crystal; space group; functional; formation energy per atom [eV per atom]
ZnCu3Sr4; Pmm2, #25; r2SCAN; -0.07
GaAuLa6; I4/mmm, #139; r2SCAN; -0.36